Calculated properties

1. (11-20)-oriented Nb<sub>3</sub>PdS<sub>6</sub> surface (space group R-3), 8.7 Å thin film: r2SCAN+D3(BJ) surface energy per unit area 0.66 J/m^2
2. beta-TcCl<sub>3</sub>, isolated sheet, 2L: HSE06+D3(BJ) E<sub>vac</sub> − E<sub>VBM</sub> 6.47 eV
3. Ba<sub>3</sub>RaF<sub>8</sub> (space group Pm-3m): HSE bulk modulus 56 GPa
4. CoI3 (space group R-3), sheet, 1 layer: HSE12s+SOC calculated bandgap energy 1.59 eV
5. PdAg<sub>4</sub>Sn (space group C2/m): TM near-Fermi-level density of states (DOS, window half-width ≈ 0.2 eV) 0.324 states/eV per atom
6. Cs<sub>2</sub>LiCoC<sub>6</sub>N<sub>6</sub> (space group Fm-3m), neutral nitrogen vacancy, 32 atoms per supercell, pure elements as reference: HSE (remark: doubtful: it includes the strain energy of another functional's geometry) defect formation enthalpy ΔH<sub>f</sub> 5.06 eV
7. ordered Sb<sub>2</sub>S<sub>0.5</sub>Te<sub>2.5</sub>, substitutional arsenic impurity at the tellurium site (site 3 of 3) in a sheet, 1/10 substitution: HSE calculated widest gap in the density of states around E<sub>F</sub> 0.524 eV, calculated occupied-unoccupied gap 0.000 eV
8. SrAuP (space group I4<sub>1</sub>md): r2SCAN+D3(BJ) ΔH<sub>f</sub> -1.01 eV/atom
9. ordered Mg<sub>0.25</sub>Hg<sub>0.5</sub>Zn<sub>0.25</sub>Te (space group P3m1), substitutional gold impurity at the zinc site, 1/4 substitution: SCAN (remark: doubtful: it includes the strain energy of another functional's geometry) substitutional energy 1.01 eV
10. CaLaCuSSe<sub>2</sub> (space group Cmcm), neutral sulfur vacancy, calculated in a cell of 36 atoms: HSE calculated widest gap in the density of states around E<sub>F</sub> 0.869 eV, calculated occupied-unoccupied gap 0.644 eV
11. (0001)-oriented Sc<sub>3</sub>Ga surface (space group P6<sub>3</sub>/mmc), 9.8 Å thin film: LDA (remark: doubtful: it includes the strain energy of another functional's geometry) surface energy per unit area 1.45 J/m^2
12. Zr<sub>3</sub>AlC<sub>2</sub> MAX phase (space group P6<sub>3</sub>/mmc), substitutional silicon impurity at the carbon site, 1/16 substitution: GGA-PBEsol substitutional energy 2.60 eV
13. Sc<sub>2</sub>HfRu<sub>3</sub> (space group P4/mmm): SCAN+rVV10 (remark: doubtful: it includes the strain energy of another functional's geometry) ΔH<sub>f</sub> -0.77 eV/atom
14. Co<sub>5</sub>Ni<sub>3</sub> (space group Cmmm): r²SCAN a-axis length 6.965 Å, b 7.089 Å, cell length c 3.450 Å
15. Ti6BSb2 (space group P-62m), Mo substituting for Ti (14-fold site), 1 in 18: r²SCAN a-axis length 7.008 Å, cell length c 3.522 Å, mean dopant–neighbour distance over the 2 closest atoms 2.369 Å, volumetric strain based on volume per atom -0.294 %
16. MoNi8 (space group I4/mmm), (100) surface, 3.7 Å film: HSE net magnetization 0.69 μ_B/atom
17. (010)-oriented PdZn<sub>5</sub> surface (space group Cmmm), 5.8 Å thin film: N12 (remark: doubtful: it includes the strain energy of another functional's geometry) surface energy per unit area 1.22 J/m^2
18. MoMn2Al (space group P4/mmm): GGA-PBEsol near-Fermi-level density of states (DOS, window half-width ≈ 0.2 eV) 1.002 states/eV per atom, average v<sub>F</sub> 2.096 10⁵ m/s, electron spin polarization in an energy window around E<sub>F</sub> -52.58 %, G<sub>Hill</sub> 109.0 GPa, E<sub>Hill</sub> 281.3 GPa, elastic stiffness c11 393.2 GPa
19. TaNbO<sub>5</sub> (space group P2/m), neutral niobium interstitial, 28 atoms per supercell, pure elements as reference: GGA-PBEsol (remark: doubtful) defect formation enthalpy ΔH<sub>f</sub> 0.46 eV
20. ilmenite-type ZnTiO<sub>3</sub> (space group R-3), substitutional silicon impurity at the zinc site, 1/8 substitution: SOGGA substitutional energy -0.28 eV
21. YMnRuC<sub>2</sub> (space group I-4m2), neutral manganese vacancy, calculated in a cell of 25 atoms: HSE12 near-Fermi-level density of states (DOS, window half-width ≈ 0.4 eV) 0.269 states/eV per atom, electron spin polarization in an energy window around E<sub>F</sub> 29.12 %, M<sub>tot</sub> per cell 6.969 μ_B, highest spin magnetic moment among all atomic sites 2.491 μ_B
22. Ti<sub>4</sub>Co<sub>3</sub>Pd (space group R-3m), neutral cobalt vacancy (14-fold site), 32 atoms per supercell, pure elements as reference: PET-OMat-S (machine-learned potential) defect formation enthalpy ΔH<sub>f</sub> 1.07 eV
23. Mo2AlC (space group R3m), (11-20) surface, 6.0 Å film: LDA near-Fermi-level density of states (DOS, window half-width ≈ 0.2 eV) 0.885 states/eV per atom
24. In5Al2Sb7 (space group Cm), Ga substituting for In (site 1 of 5), 1 in 15: r²SCAN substitutional energy 0.04 eV